DFT results

With effective-mass theory with HSE06 parameters and dopant level, in ionisation statistics, we obtain for cadmium-doped InP with a dopant concentration of 1×10¹³ cm⁻³ under an applied strain of +0.5% a dopant freeze-out temperature of 47.3 K.
Calculations on GaP with 1×10¹³ cm⁻³ Be at +0.6% strain with effective-mass theory with HSE06 parameters and dopant level, in ionisation statistics yield a dopant freeze-out temperature of 50.9 K.
With effective-mass theory with HSE06 parameters and dopant level, in ionisation statistics, we obtain for Mg-doped InP (1.8×10¹⁴ cm⁻³) under −0.165% strain a dopant freeze-out temperature of 53.4 K.
With effective-mass theory with HSE06 parameters and dopant level, in ionisation statistics, we obtain for +0.44% strained SiC with P doping of 1.2 × 10¹⁶ cm⁻³ a dopant freeze-out temperature of 114 K.
Calculations on Si-doped GaAs (1.8×10¹⁴ cm⁻³) under +0.3% strain with effective-mass theory with HSE06 parameters and dopant level, in ionisation statistics yield a dopant freeze-out temperature of 45.6 K.
Calculations on Si doped with 7.5×10¹⁴ cm⁻³ Sb under −0.1% strain with effective-mass theory with HSE06 parameters and dopant level, in ionisation statistics yield a dopant freeze-out temperature of 58.0 K.
With effective-mass theory with HSE06 parameters and dopant level, in ionisation statistics, we obtain for +0.19% strained GaP with Zn at a concentration of 1×10¹⁷ cm⁻³ a dopant freeze-out temperature of 180 K.
With effective-mass theory with HSE06 parameters and dopant level, in ionisation statistics, we obtain for germanium-doped GaAs with a dopant concentration of 2.2×10¹³ cm⁻³ under an applied strain of +0.6% a dopant freeze-out temperature of 36.6 K.
Calculations on Si doped with 9×10¹⁴ cm⁻³ Al under +0.36% strain with effective-mass theory with HSE06 parameters and dopant level, in ionisation statistics yield a dopant freeze-out temperature of 79.0 K.